Simulation summary

According to the study of adsorption in BEEF-vdW (on RPBE's structures), a Fe2Co3(110) slab (space group #139) has a BEEF-vdW ensemble uncertainty in the O adsorption energy of 0.21 eV.
According to DFT (r2SCAN), Ca3Zn4Si4 (space group Immm) has a mean energy for a set of vacant lattice sites of 1.37 eV.